DFT results

Within HSE06 on r2SCAN geometries, a Ga atom (bonded to 4 O at 1.83 to 1.86 Å) (the higher in coupling of 2 such) in a-InGaZnO4 (cooling rate 3 K/ps) (defect-free quenched configuration #7) (remark: such values missed their lab check; a learned potential made the glass) is found to have a ⁷¹Ga quadrupolar coupling constant C_Q of 13.3 MHz.